First-principles data

| Formula | Symmetry | Case | Method | Remark | Result |
|---|---|---|---|---|---|
| Pb | No. 225 | extrinsic stacking fault (ESF) on (111) | r²SCAN | rough | expansion normal to the fault plane 0.03 Å |
| α-MoSi2 | I4/mmm | Pd on Mo's site | GGA-PBEsol | not checked against measurements | ΔE<sub>f</sub> at a hydrostatic volume change ΔV/V<sub>0</sub> = -1.5% 45 meV; ΔE<sub>f</sub> at a hydrostatic volume change ΔV/V<sub>0</sub> = +1.5% -48 meV; ΔE<sub>f</sub> at -2% biaxial strain in the (001) plane 111 meV; ΔE<sub>f</sub> at +2% biaxial strain in the (001) plane -186 meV; change in defect formation energy at -1% strain under uniaxial stress along [100] 20 meV; change in defect formation energy at +1% strain under uniaxial stress along [100] -36 meV |
| Cl on O's site in amorphous InGaZnO4 (cooled at 270 K/ps) | - | at an O site originally bonded to Ga at 1.82 Å, Ga at 1.84 Å, In at 2.31 Å, Fermi level at the conduction band minimum, against ½Cl2 and ½O2 | HSE06 (relaxed in HSE06) | a learned potential made the glass; not checked against measurements; one site in one model; may include the glass's own relaxation; includes a lasting rearrangement of the glass | energy of formation for charge state -1 2.99 eV |
| fluorinated α-Al<sub>2</sub>O<sub>3</sub>(0001) with 15.3 F/nm² | - | ligand transfer F* + AlCl3 → Cl* + AlFCl2, which hands Cl to a top Al atom (originally bonded to 3 O and 3 F), 1.37 nm² supercell | RPBE//r²SCAN+rVV10 | r2SCAN+rVV10 missed its lab check on barriers; a surface atom is also pulled from its site; the product has a lower form; this method's largest rise lies between other states | overall activation energy with desorption included, taken as the largest climb from any state to a later one 1.96 eV |
| clean ruthenium (0001) surface | - | (benzene)(1,3-cyclohexadiene)ruthenium adsorbed on a full inhibitor layer of bis(dimethylamino)dimethylsilane (bound by SiMe2(NMe2)2 → SiC6H17N2* + ½ H2; 1.9 per nm²), surface cell area 1.57 nm² | r²SCAN+rVV10 | - | minimum interatomic distance between C of the adsorbed molecule and H of the inhibitor layer 2.51 Å; vertical position of the precursor's Ru atom relative to the topmost non-hydrogen atom of the unperturbed layer, positive above 1.6 Å; net Bader charge on the adsorbed molecule -0.01 e |
| metathesis reaction CuCl + Si<sub>2</sub>H<sub>6</sub> → CuH + SiH<sub>3</sub>SiH<sub>2</sub>Cl in the gas phase | - | - | ωB97M-V//ωB97X-D3(BJ) | not checked against measurements | enthalpy of reaction at 298 K 34.5 kJ mol⁻¹; reaction Gibbs free energy (T = 100 °C, p = 1 bar) 32.3 kJ mol⁻¹; reaction Gibbs free energy (T = 200 °C, p = 1 bar) 31.8 kJ mol⁻¹; reaction Gibbs free energy (T = 300 °C, p = 1 bar) 31.3 kJ mol⁻¹; reaction Gibbs free energy (T = 400 °C, p = 1 bar) 30.8 kJ mol⁻¹ |
| gaseous Ru(CO)2(CNMe) | - | name: dicarbonyl(methyl isocyanide)ruthenium | B2GP-PLYP-D3(BJ)//ωB97X-D3(BJ) | - | singlet-to-triplet electronic energy change 0.66 eV |
| beta-Si<sub>3</sub>N<sub>4</sub> | No. 176 | N-site As, charge -1, spin 1/2, on the N site with 3 Si at a mean 1.74 Å, about C1 symmetry, nucleus: Si with 3 N at 1.75 to 1.77 Å, 1 As at 2.25 Å and 1 Si at 2.44 Å, with the most spin | DD-PBE0 on HSE06 geometries | this charge is never the stable one; the isotropic part lacks core polarization | ²⁹Si isotropic hyperfine coupling constant -300 MHz; anisotropic ²⁹Si hyperfine constant b (A∥ = a + 2b) -34.8 MHz |
| surface decomposition of SiH<sub>3</sub>CH<sub>2</sub>CHCH<sub>2</sub>* to SiH<sub>2</sub>CH<sub>2</sub>CHCH<sub>2</sub>* + H* on the Si termination of CoSi<sub>2</sub>(111) | - | - | harmonic transition-state theory on rev-vdW-DF2 | this method missed its lab check on barriers | log10 of the forward rate constant in s⁻¹ at 200 °C 7.1; log10 of the forward rate constant in s⁻¹ at 300 °C 7.9; log10 of the forward rate constant in s⁻¹ at 400 °C 8.5; log₁₀(k_−1/s⁻¹), reverse step, per site with θ = 1 for each reacting adsorbate, T = 300 °C -0.1; log10 of the reactive sticking coefficient at 300 °C -4.3 |
| indium gallium oxide (amorphous, 1 In per 2 Ga) | - | O atom (bonded to 3 Ga at 1.85 to 1.96 Å), defect-free, melt-quenched sample 2 | r²SCAN with semicore states | such values missed their lab check; a learned potential made the glass | NQCC C_Q for ¹⁷O 4.90 MHz |
| the reaction Al(CH3CH(CH2)CH3)F* → Al(CH3CH(CH2)CH3)* + F* on Al/Ni-terminated NiAl(110) | - | - | optB88-vdW//rev-vdW-DF2 | the same calculation in rev-vdW-DF2 missed its lab check; the top lies below the separated reactants or products | forward activation barrier from the adsorbed reactant 0.67 eV |
| polar orthorhombic (Pca21) HfO2 | - | (101) film at 0% biaxial strain | r²SCAN+rVV10 | not checked against measurements | theoretical band-gap energy 5.0 eV |
| amorphous SiO<sub>2</sub> with a methylated surface, used as a model of SiOCH, having 2.8 Si-CH<sub>3</sub> and 1.4 OH per square nanometer | - | (benzene)(1,3-cyclohexadiene)ruthenium adsorbed, 1.45 nm² slab cell, gas phase at 10 Pa | transition-state theory on rev-vdW-DF2//r²SCAN+rVV10 | not checked against measurements; one patch of a glass that a learned potential made; the slab may have a lower form | log10 of the fractional coverage of physisorbed or chemisorbed intact molecules in equilibrium with the gas at 250 °C, not counting reactions -8.5 |
| Cu | No. 225 | Pt substituting for Cu at the unstable stacking fault for 1/6[11-2] slip on (111) | r²SCAN | - | Bader charge on Pt at the site closest to the fault plane -0.73 e; shortest interatomic distance from Pt at the site adjacent to the fault plane (closest site) 2.527 Å; Q<sub>Bader</sub>(Pt), far from the fault -0.74 e; distance between Pt and its closest neighboring atom, far from the fault 2.57 Å; relaxation volume far from the fault 4.8 Å^3 |
| diamond cubic Si | No. 227 | Au substitutional next to an Al substitutional, charge -1, spin 1/2, about Cs symmetry, nucleus: Si with 3 Si at 2.34 to 2.37 Å and 1 Al at 2.43 Å, 4.49 Å from the atom with the most spin, mean of 2 alike | DD-PBE0 on HSE06 geometries | - | Voronoi spin population of the atom 0.026 electrons |
| hydroxylated (-111) surface of monoclinic ZrO<sub>2</sub>, with 4.5 bridging OH groups per nm² | - | H2 adsorbed on a full inhibitor layer of aniline (bound by aniline + OH* → C6H6N* + H2O; 2.3 per nm²), surface cell area 1.33 nm² | transition-state theory on optB88-vdW//r²SCAN+rVV10 | r2SCAN+rVV10 missed its lab check on layers' densities and losses | log10 of the molecular desorption rate constant in s⁻¹ at 150 °C 12.8; log10 of the molecular desorption rate constant in s⁻¹ at 250 °C 12.8; log10 of the molecular desorption rate constant in s⁻¹ at 350 °C 12.9; log10 of the molecular desorption rate constant in s⁻¹ at 450 °C 12.9 |
| reaction GeCl<sub>3</sub>(NC<sub>4</sub>H<sub>8</sub>)(g) → GeCl<sub>3</sub>(g) + NC<sub>4</sub>H<sub>8</sub>(g) | - | ligand: pyrrolidino | ωB97M-V//ωB97X-D3(BJ) | not checked against measurements | bond dissociation energy D_0 3.03 eV |
| 180° ferroelectric domain wall parallel to (010) in the polar orthorhombic (Pca2_1) phase of Hf<sub>0.5</sub>Zr<sub>0.5</sub>O<sub>2</sub> | - | with the tetragonal pattern kept and the polar layers shifted by half a cell, cations ordered in planes that alternate along c, at -1% biaxial strain across the polar axis | r²SCAN+rVV10 | - | mean Hf bond length in the bulk-like region of a domain 2.135 Å; mean Zr bond length in the bulk-like region of a domain 2.150 Å; average bond length of Hf at the domain wall 2.169 Å; average bond length of Zr at the domain wall 2.184 Å; average Hf bond length at the saddle point of domain-wall motion 2.218 Å; average Zr bond length at the saddle point of domain-wall motion 2.226 Å |
| aqueous conversion of [NbO(NH2OH)(OH)3(H2O)] (distorted octahedral, singlet, ligand bound by 1 O on N, protonated at amine N) to [NbO(NH2O)(OH)2] (trigonal bipyramidal, singlet, ligand bound by 1 O on N and 1 amine N) | - | balanced by liquid water; ligand, in any protonation state: hydroxylamine | LC-ωPBE-D3(BJ)/SMD//B3LYP-D4 with no outer waters | not checked against measurements | ΔG⦵ at 25 °C -13.3 kJ mol⁻¹ |
| gaseous Rh(CH3NC(CH3)NCH2)(CO)2 | - | - | ωB97M-V//ωB97X-D3(BJ) | - | ground-state spin degeneracy 2S+1 2 |
| wurtzite GaN | P63mc | interstitial Mg | r²SCAN | - | nearest-neighbour distance d<sub>NN</sub> of Mg (neighbour: N), charge +2 2.03 Å |
| tetragonal (P42/nmc) Hf<sub>0.5</sub>Zr<sub>0.5</sub>O<sub>2</sub> doped with 12.5 at.% Ce (cation basis) | - | epitaxial constraint: polar phase (111), biaxial strain 0%, orientation of lowest energy for this phase, 1 SQS, Hf<sub>14</sub>Zr<sub>14</sub>Ce<sub>4</sub>O<sub>64</sub> | r²SCAN | the same calculation in r2SCAN+rVV10 missed its lab check; the tetragonal cell is distorted, and is tetragonal only on average | mean static relative permittivity at constant strain 40.2; static ε^S<sub>33</sub> in the film frame, fourfold axis at ~55° to the film normal 39.6; smallest principal static relative permittivity, strain-clamped 22.4; intermediate principal value of the clamped static dielectric tensor 48.7; largest principal static ε<sub>r</sub> at constant strain 49.4 |
| pristine TiN(100) | - | reaction HfCl4 → HfCl3* + Cl* at a full inhibitor layer of 3-hexyne (bound by hexyne → C6H9* + ½ H2; 2.8 per nm²), less one molecule per cell,, 1.78 nm² slab cell, gas phase at 10 Pa | transition-state theory on r²SCAN+rVV10 | not checked against measurements; its electronic state is in doubt; with estimated vibrations | Arrhenius activation energy of the surface reaction starting from the adsorbed state at 250 °C 0.95 eV; log10 of the attempt frequency for reaction from the adsorbed state in s⁻¹ at 250 °C 13.1; log k (base 10, k in s⁻¹) for the surface reaction from the adsorbed state at 250 °C 4.0; decadic logarithm of the reverse reaction rate constant, k in s⁻¹, at 250 °C 11.2; log10 of the one-way (forward) rate per site in s⁻¹ at 250 °C, with no reverse reaction 3.7 |
| gas-phase reaction e + AsO → As⁺ + O + 2e | - | - | PBE0-D3(BJ)//ωB97X-D3(BJ) | not checked against measurements; an atom's spin-orbit lowering may be too small | thermochemical threshold at 0 K 14.55 eV |
| lithium–carbon neutral-atom pair in isolation | - | lowest electronic state found, head-on collision, vs. center-of-mass energy | scalar-relativistic LDA | not checked against measurements | apsis of the collision at 1000 eV 0.1347 Å; apsis of the collision at 3000 eV 0.0615 Å |
| hexagonal La<sub>2</sub>O<sub>3</sub> | No. 164 | O monovacancy, 6-coordinate O site, mean O–La bond length 2.73 Å, spin-only moments 0 μB (charge +2) and 1 μB (charge +1), charge +2 in a higher-lying local minimum | HISS | such values missed their lab check | Franck–Condon relaxation energy in charge state +2 after a vertical transition from charge state +1 0.90 eV; Huang–Rhys factor in charge state +2, starting from the geometry of charge state +1 39; ħΩ (charge +2, +2/+1 configuration coordinate) 18 meV; Franck–Condon relaxation energy in charge state +1 after a vertical transition from charge state +2 1.07 eV; Huang–Rhys factor in charge state +1, starting from the geometry of charge state +2 40; ħΩ (charge +1, +2/+1 configuration coordinate) 21 meV |
| amorphous In<sub>2</sub>O<sub>3</sub> | - | O atom (bonded to 4 In; 3.32 Å from the defect) at an O vacancy holding one H (charge +1; as H on metal; the missing O was bonded to 4 In; nearest metals In at 2.0 Å, In at 2.1 Å, In at 2.4 Å, In at 2.4 Å and In at 3.7 Å) | LAK on r²SCAN geometries | such values missed their lab check; a learned potential made the glass | NQCC C_Q for ¹⁷O -1.17 MHz |
| aqueous conversion of [TaF2(OH)4]⁻ (octahedral, singlet) to [TaOF2(OH)2(H2O)]⁻ (octahedral, singlet) | - | H₂O(l) used to balance the equation | PBE0-D3(BJ)/SMD//B3LYP-D4 with no outer waters | not checked against measurements | ΔG⦵ at 25 °C -1.8 kJ mol⁻¹ |
| the gas-phase reaction La(NMe2)3 + NH3 → La(NH2)(NMe2)2 + HNMe2 | - | - | ωB97M-V//PBE0-D3(BJ) | not checked against measurements; the saddle lies below the separated products; the reactants first form a complex; the barrier from the reactants' complex may be much higher | ΔH‡ (298 K), one step, relative to separated reactants -35.2 kJ mol⁻¹; Δ‡G (one step, 298 K, 1 bar, from separated reactants) 7 kJ mol⁻¹; Δ‡G (one step, 500 K, 1 bar, from separated reactants) 37 kJ mol⁻¹; Δ‡G (one step, 700 K, 1 bar, from separated reactants) 66 kJ mol⁻¹ |
| ordered Hf<sub>0.5</sub>Zr<sub>0.5</sub>O<sub>2</sub> | No. 7 | Hf-site Ti, polar orthorhombic phase, Hf and Zr in alternate (001) planes, charge +2, spin 1, about C1 symmetry, nucleus: Ti with 7 O at 1.90 to 2.21 Å, part of the defect, 2.21 Å from the atom with the most spin | HSE | a lower, rearranged state exists | Voronoi spin population of the atom -0.060 electrons; spin-up minus spin-down s occupation in the atom's PAW sphere -0.003 electrons; N<sub>p</sub>↑ − N<sub>p</sub>↓ in the atom's PAW sphere -0.005 electrons; d-orbital spin population in the atom's PAW sphere -0.057 electrons |
| non-crystalline In–Ga–Zn oxide with [In]:[Ga]:[Zn] = 3:1:2 | - | Ga atom (bonded to 4 O; 3.80 Å from the defect) at an O vacancy holding one H (charge -1; as H on metal; the missing O was bonded to 3 In; nearest metals In at 1.5 Å, In at 2.2 Å, Ga at 2.5 Å, In at 2.7 Å and In at 3.5 Å) | r²SCAN | not checked against measurements; a learned potential made the glass; it may ionize in a larger cell; metals trap two of the electrons, and in HSE06 such forms are almost never as stable as charge +1; includes a lasting rearrangement of the glass; without the cell's charged background, about 0.2 eV higher per unit of positive charge; with the core hole its sign may differ | Ga 1s XPS binding energy shift (initial-state approximation) referenced to the mean of all Ga sites in the defect-free film -0.31 eV; ΔE<sub>B</sub>(Ga 1s, initial state) with respect to the same site in the defect-free cell -0.06 eV |
| non-crystalline In–Ga–Zn oxide with [In]:[Ga]:[Zn] = 2:1:1 | - | In atom (neighbours O at 2.05, 2.07, 2.10, 2.10 and 2.34 Å; nearest metal Ga at 3.12 Å; 5.44 Å from the defect) at an O vacancy (charge +1; the missing O was bonded to 3 In and 1 Zn; nearest metals Zn at 1.9 Å, In at 2.0 Å, In at 2.4 Å, In at 2.7 Å and Zn at 3.5 Å) | LAK on r²SCAN geometries | a learned potential made the glass; this form is never the stable one in HSE06 | s-like net spin within the atom's PAW radius 0.002 electrons; n<sub>p</sub>↑ − n<sub>p</sub>↓ within the atomic PAW sphere 0.001 electrons; d-projected spin population within the atomic PAW sphere 0.000 electrons |